First-principles data

## gas-phase dissociation ZnEt(OtBu) → ZnEt + OtBu
B2GP-PLYP-D3(BJ)//ωB97X-D3(BJ) results
remark: not checked against measurements
bond dissociation energy at 0 K: 3.85 eV

## beta-gallium(III) oxide [C2/m, #12], interstitial N atom, charge +2, spin 1/2, about C1 symmetry, nucleus: Ga with 3 O at 1.79 to 1.82 Å and 1 N at 1.98 Å, 1.98 Å from the atom with the most spin
DD-PBE0 on HSE06 geometries results
⁶⁹Ga quadrupole coupling constant: 58.3 MHz
spin-up minus spin-down electron count in the atom's Voronoi cell: -0.001 electrons

## amorphous InGaZnO4 of low density (4.75 g/cm³), Ga atom (bonded to 5 O; 3.14 Å from the defect) at an O vacancy holding one H (charge -1; as H on metal; the missing O was bonded to 1 In, 1 Ga and 2 Zn; nearest metals Zn at 1.7 Å, Ga at 2.0 Å, Zn at 2.3 Å, In at 2.5 Å and Zn at 3.2 Å)
HSE06 on r2SCAN geometries results
remark: such values missed their lab check; a learned potential made the glass; it may ionize in a larger cell; metals trap two of the electrons, and in HSE06 such forms are almost never as stable as charge +1; the sign means little, as η is near 1
⁷¹Ga NMR quadrupolar coupling parameter C_Q: -13.2 MHz

## copper [Fm-3m, #225], [1-12]-oriented step edge on the (110) face, unreconstructed monolayer-high step modeled by a (5 3 -1) vicinal slab with 4.1 Å terraces, at the Cu site having 10 neighbors within a radius of 3.03 Å
GGA-PBEsol results
z − z_bulk (z along the outward normal of the vicinal surface): 0.02 Å
average relative bond-length change Δd/d_bulk: -0.5 %
εd − EF (occupied states only): -2.70 eV

## the reactant complex of the gas-phase reaction Ru(chd)(CO)2 + Si(OH)2(OSiH3)2 → RuH(OSi(OH)(OSiH3)2)(chd)(CO)2, singlet; second reactant: a molecular model of a geminal silanol; surface modeled: silica; chd: 1,3-cyclohexadiene
ωB97M-V//ωB97X-D3(BJ) results
remark: not checked against measurements
H(298 K) − ΣH(free reactants, 298 K): -129.3 kJ mol⁻¹

## H-terminated 4H-SiC(0001), reaction NH2(g) + H* → NH3(g) (abstraction by a radical) at a surface Si atom, slab area 0.98 nm² per cell
HSE06-D3(BJ)//r2SCAN+rVV10 results
remark: its k-points omit Γ, so the gap may be too wide
calculated HOMO–LUMO gap of the thin slab before reaction (including surface states): 3.75 eV
highest occupied level of the slab relative to the vacuum level before the reaction: -6.55 eV
lowest unoccupied orbital energy of the unreacted slab on the vacuum scale: -2.79 eV
calculated band gap of the thin slab at the transition state (surface states included): 3.34 eV
calculated band gap of the thin slab after the reaction step (surface states included, any gas-phase product removed): 2.21 eV
E_HOMO − E_vac of the slab after the reaction step with any gaseous product removed: -5.59 eV

## H/Si(001)-(2×1), neutral S atom on Si's site, periodic surface cell, 2.36 nm²
r2SCAN+rVV10 results
remark: this method missed its lab check
segregation energy from the ninth to the third atomic layer (between the dimer rows), negative if favourable: 0.16 eV
E(layer 4, between dimer rows) − E(layer 9): 0.09 eV
segregation energy from layer 9 to layer 4 (beneath a dimer row), negative if favorable: 0.03 eV
segregation energy from the ninth to the sixth atomic layer, negative if favourable: -0.01 eV
segregation energy from the ninth atomic layer to the top atomic layer, with that site's H gone to the gas as ½ H2 (negative if favourable): -1.24 eV

## reaction S2Cl2(g) → SSCl(g) + Cl(g), parent molecule: disulfur dichloride
ωB97M-V//ωB97X-D3(BJ) results
remark: not checked against measurements
bond dissociation energy at 0 K: 2.22 eV

## elementary step NH3(ads) + Cl(ads) → NH2(ads) + HCl(ads) on θ-CuAl2(001) with Al termination
r2SCAN+rVV10//rev-vdW-DF2 results
remark: not checked against measurements
surface reaction energy ΔE, each adsorbate in its own cell: 0.93 eV

## amorphous gallium-zinc oxide (5:1 Ga:Zn), Ga atom (neighbours O at 1.83, 1.89 and 1.90 Å; H at 1.57 Å; nearest metal Ga at 3.00 Å; 1.57 Å from the defect) at an O vacancy holding one H (charge 0; as H on metal; the missing O was bonded to 3 Ga; nearest metals Ga at 1.7 Å, Ga at 2.2 Å, Ga at 2.4 Å, Ga at 3.1 Å and Zn at 3.5 Å)
HSE06 on r2SCAN geometries results
remark: not checked against measurements; a learned potential made the glass; this method's Ga and In couplings were 30 to 70% too small in two measured radicals; the isotropic part lacks core polarization; this form is never the stable one in HSE06
isotropic ⁶⁹Ga hyperfine interaction A_iso: -116 MHz
⁶⁹Ga hyperfine tensor eigenvalue closest to zero: -97.0 MHz
intermediate-magnitude principal value of the ⁶⁹Ga hyperfine tensor: -123 MHz
largest-magnitude ⁶⁹Ga A-tensor principal component: -128 MHz

## β-silicon nitride, defect pair of C substituting for Si and P substituting for Si, most stable configuration of each charge state
r²SCAN results
remark: not checked against measurements
lowest principal elastic dipole moment at charge +1 and EF = Ev (positive sign: defect expands the lattice): -24.6 eV
intermediate principal double-force moment of the defect (elastic dipole, positive = expansive), charge +1, Fermi level at the top of the valence band: -14.0 eV
elastic dipole tensor, max. principal value (q = +1, EF at VBM, > 0 for expansion): 0.4 eV

## the gas-phase dissociative electron attachment e⁻ + GaMe(OMe) → GaMe + OCH3⁻
ωB97M-V//ωB97X-D3(BJ) results
remark: not checked against measurements
0 K thermochemical threshold energy: 0.73 eV

## c-silicon, defect pair of a Bi substitutional and a native Si interstitial, charge -1, Cs symmetry, atom: the defect's Si, with 4 Si and 1 Bi as neighbours
PBEsol at r2SCAN's lattice results
remark: further local modes may be missing
highest single-atom vibrational wavenumber in a 64-site cell with one k-point and all other atoms frozen: 360 cm^-1

## clean Si(001)-(2×1) capped with a single atomic layer of Ge, reaction P (second layer) + Ge (top layer) → P (top layer) + Ge (second layer) (direct exchange between the top two layers; the two bonded atoms swap places directly, with no adatom or vacancy to help), periodic surface cell, 2.36 nm²
transition-state theory on HSE06-D3(BJ)//r2SCAN+rVV10 results
remark: not checked against measurements; its electronic state is in doubt
log10 of the rate constant in s⁻¹ at 400 °C: -2.4
log10 of the rate constant in s⁻¹ at 600 °C: 1.2
log10 of the rate constant in s⁻¹ at 800 °C: 3.5
log10 of the rate constant in s⁻¹ at 1000 °C: 5.0

## non-polar orthorhombic (Pbcn) HfO2, clamped to the polar phase's (001) plane at +2% biaxial strain, in its own lowest orientation
r²SCAN results
remark: not checked against measurements
energy relative to the polar orthorhombic Pca2_1 film: 80.6 meV per formula unit

## CCHCHCHC adsorbate on the Al/Ni-terminated NiAl(110) facet
optB88-vdW//rev-vdW-DF2 results
remark: the same calculation in rev-vdW-DF2 missed its lab check
formation energy w.r.t. CH4(g) + H2(g): 6.35 eV

## amorphous indium-gallium oxide (1:2 In:Ga), O atom (bonded to 2 In and 1 Ga at 2.02 to 2.07 Å), no defects, quench #1
LAK on r2SCAN geometries results
remark: such values missed their lab check; a learned potential made the glass
C_Q (e²qQ/h) of ¹⁷O: 4.87 MHz

## atomic nitrogen adsorbed as a layer on Ir(211), cell cross-section 1.09 nm^2
rev-vdW-DF2 results
remark: the surface itself rearranges
Φ(θ = 11.0 nm⁻²): 6.16 eV
adsorbate Bader charge, averaged over the adlayer, at 11.0 adsorbates/nm²: -0.67 e
Φ(θ = 13.7 nm⁻²): 6.02 eV
adsorbate Bader charge, averaged over the adlayer, at 13.7 adsorbates/nm²: -0.70 e
Φ(θ = 16.4 nm⁻²): 6.06 eV
adsorbate Bader charge, averaged over the adlayer, at 16.4 adsorbates/nm²: -0.74 e

## Ge(100)-(2×1) with coadsorbed OH and H (one pair per dimer, all OH along one edge of the dimer row), band of the O-H stretch of OH bonded to Ge (2 modes per cell) at the reacting site after the step O-H* + MoO2Cl2 → O-MoO2Cl* + HCl, supercell cross-section 1.3 nm²
rev-vdW-DF2 results
remark: the product may have lower forms
intensity-weighted average harmonic wavenumber: 3636 cm^-1

## amorphous SiO2 with a surface OH density of 4.1 nm⁻², etch step (*O)2SiF2 + PF3(g) → (*O)SiF3 + *OPF2 (PF3 breaking the Si-O back bond; once the site has reacted with 1 HF), Si site, starting coordination 2 F (1.57, 1.58 Å) + 2 O (1.60, 1.61 Å), rupture of the 1.61 Å bond, lateral cell area 1.45 nm²
HSE06-D3(BJ)//r2SCAN+rVV10 with a CCSD(T) cluster correction results
remark: r2SCAN+rVV10 missed its lab check on barriers; one patch of a glass that a learned potential made; one site of one small amorphous model; the surface is metastable, as it has a lower form
activation energy Ea with respect to the adsorbed reactant state: 2.30 eV
E(TS) − E(separated reactants): 1.74 eV
back-reaction barrier: 2.00 eV
overall energy barrier (largest rise from any state to a later one): 2.30 eV

## tetragonal P42/nmc HfO2 with Mn substituting 3.12% of the cation sites and charge-compensating vacancies on 1.56% of the O sites, zero external stress, random alloy modelled by one Hf31MnO63 SQS
HSE06 on r2SCAN+rVV10 geometries results
remark: the same calculation in r2SCAN+rVV10 missed its lab check
energy relative to the polar orthorhombic Pca2_1 phase: 57.7 meV per formula unit

## bare Ru(0001) surface, reaction [C11H19O2]* + Ru(tmm)(CO)3 → [C11H19O2]Ru(tmm)(CO)2* + CO (Ru(tmm)(CO)3 = tricarbonyl(trimethylenemethane)ruthenium) at a full inhibitor layer of 2,2,6,6-tetramethyl-3,5-heptanedione (enol) (bound by Hthd → C11H19O2* + ½ H2; 1.9 per nm²), 1.57 nm² supercell, gas pressure 10 Pa
transition-state theory on r2SCAN+rVV10 results
remark: not checked against measurements; an unconfirmed saddle; with estimated vibrations
lg(A/s⁻¹) for the forward reaction of the adsorbed reactant, T = 250 °C: 12.5
log10 of the forward rate constant from the adsorbed state (s⁻¹) at 250 °C: -8.4

## CH3CHCH2 adsorbate on the Al/Sc-terminated Al3Sc(111) facet
detailed balance with unit sticking on rev-vdW-DF2 results
remark: this method missed its lab check on binding energies
base-10 logarithm of the desorption rate constant in s⁻¹ at 200 °C: 8.8
base-10 logarithm of the desorption rate constant in s⁻¹ at 300 °C: 10.3
base-10 logarithm of the desorption rate constant in s⁻¹ at 400 °C: 11.3

## reaction of IrF6 with HCOOH to form Ir(HCOO)F5 and HF in the gas phase
transition-state theory with Eckart tunneling on PW6B95-D3(BJ)//ωB97X-D3(BJ) results
remark: the same calculation in ωB97M-V missed its lab check on rates; strong spin-orbit coupling is left out
log10 k_HPL at 100 °C (k in cm³/molecule/s): -30.8
log10 k_HPL at 200 °C (k in cm³/molecule/s): -26.9
log10 k_HPL at 300 °C (k in cm³/molecule/s): -24.2
log10 k_HPL at 400 °C (k in cm³/molecule/s): -22.4

## the gas-phase ligand exchange WF6 + BCl3 → WClF5 + BCl2F
ωB97X-D3(BJ) results
length of the newly formed W–Cl bond in the first product: 2.26 Å
Mayer bond order (MBO) of the newly formed W–Cl bond in the first product: 1.21
charge on W in the first product from Hirshfeld population analysis: 0.91 e
B-F distance (new bond, second product): 1.32 Å
Mayer bond order of the new B-F bond in the second product: 1.27
Hirshfeld charge on B in the second product: 0.25 e

## Cl substituting for Co at the coincidence interface of B20 CoSi(001) with O-terminated α-quartz SiO2(0001), one solute atom per 1.54 nm², matched at 8:7 surface cells, rotated by 0°, SiO2 strained by 2.9% and 1.8%
r²SCAN results
remark: not checked against measurements; an idealized interface, with no sites tried inside the SiO2; the partner has distorted; the host has moments that may be an artifact; the interface was relaxed in a higher electronic state; the solute relaxes over 1 Å off that site
solute binding energy at the most stable site relative to a substitutional site in bulk CoSi, negative if bound: -7.28 eV

## Ruddlesden-Popper phase Sr5Ti4O13, (001) film at +2% biaxial strain, space group Cmc21, the ideal Ruddlesden-Popper cell's axes a ≤ b
r2SCAN+rVV10 results
remark: this method missed its lab check; the cell is polar, so this may be a frozen ferroelectric's response; r2SCAN+rVV10 missed a lab check of how strain shifts anatase's soft mode
polar soft-mode frequency ωSM along a: 122 cm^-1
soft phonon frequency for polarization along b: 122 cm^-1
soft-mode frequency (E ∥ c): 173 cm^-1
soft-mode dielectric strength normalised to the sum over all polar phonons (E ∥ a): 0.33
Δε_soft/ε_ion along b: 0.33
soft-mode dielectric strength normalised to the sum over all polar phonons (E ∥ c): 0.20

## the gas-phase dissociation HfCl3(OPh) → HfCl3 + OPh
B2GP-PLYP-D3(BJ)//ωB97X-D3(BJ) results
remark: not checked against measurements; spin-contaminated
bond dissociation energy at 0 K: 4.89 eV

## surface reaction SiClN(CH3)2(a) → N(CH3)2(a) + SiCl(a) over Si-terminated PtSi(011) (axes b < a < c)
r2SCAN+rVV10//rev-vdW-DF2 results
remark: the same calculation in rev-vdW-DF2 missed its lab check
activation energy from the adsorbed reactant: 0.72 eV

## gaseous SnMe4, name: tetramethyltin
binary-encounter-Bethe (BEB) theory on Hartree-Fock orbitals with an ωB97M-V threshold results
remark: not checked against measurements
k_ion (Maxwellian electrons, kBT = 2 eV): 5.4e-16 m³/s
k_ion (Maxwellian electrons, kBT = 3 eV): 4e-15 m³/s
k_ion (Maxwellian electrons, kBT = 5 eV): 2.5e-14 m³/s
k_ion (Maxwellian electrons, kBT = 10 eV): 1.2e-13 m³/s

## cubic gallium antimonide, interstitial Mg atom, each chemical potential set to the energy per atom of the pure element
HSE results
remark: an unsure finite-size correction; a lower state may be missing; not checked against measurements
defect formation energy with EF halfway between the VBM and CBM: 1.25 eV
defect charge state q (EF at midgap): 2 e
defect formation energy at the valence band maximum (q = +2): 0.37 eV
defect formation energy at the valence band maximum (q = +1): 1.14 eV

## extra Al atom in borosilicate glass with four B to 15 Si, defect charge +1, ensemble average over cells
r²SCAN results
remark: the glass is a bond-switching model
atoms-in-molecules charge of Al in the pre-migration state: 2.60 e
net magnetic moment (spin) before the hop: 0 Bohr magnetons
Al nearest-neighbor distance before migration: 1.69 Å
host strain energy at the start of the migration path: 10.98 eV